First-principles data

Formula & Space group & Functional & Refractive index at 589 nm (at 7° from a) & Refractive index at 589 nm (at 35° from b) & Refractive index at 589 nm (nearly perpendicular to the ab plane) \\
\hline
Sr$_{12}$Co$_{10}$O$_{27}$ & P1 & r²SCAN+U shifted to the HSE06 gap & 2.05 & 2.12 & 2.35 \\